Calculated properties

According to DFT (r2SCAN), Cs4IrRhBr10 [I4/mmm] has a calculated band gap of 0.0 eV. According to PBEsol+DMFT, the (100) orthorhombic Ni2AuZn surface [Pmmn] (film thickness 10.6 Å) has a calculated band gap of 0.0 eV.